Simulation summary

| Formula | Symmetry | Case | Functional | Remark | Result |
|---|---|---|---|---|---|
| Bi2NiO8Te | Cmmm | - | r²SCAN+U | has imaginary modes; without LO-TO splitting | highest-frequency Γ mode without LO–TO splitting 668 cm⁻¹ |
| silicon carbide | P3m1 | at 300 K | r2SCAN | - | frequency at which the normalised accumulated lattice thermal conductivity reaches 50% 179 cm⁻¹; frequency at which the normalised accumulated lattice thermal conductivity reaches 90% 361 cm⁻¹ |
| CuPt2S4 | P2/m | - | r2SCAN | - | first moment of the normalized copper partial phonon density of states 119 cm⁻¹; first moment of the normalized platinum partial phonon density of states 145 cm⁻¹; first moment of the normalized sulfur partial phonon density of states 305 cm⁻¹ |
| SrCuScTe2Se | Cmcm | - | r²SCAN+rVV10 and r²SCAN | - | frequency of the strongest IR mode 157 cm⁻¹; I_IR of the strongest band 482 km/mol; summed IR intensity ΣI_IR 1970 km/mol; highest polar longitudinal optical phonon frequency 252 cm⁻¹ |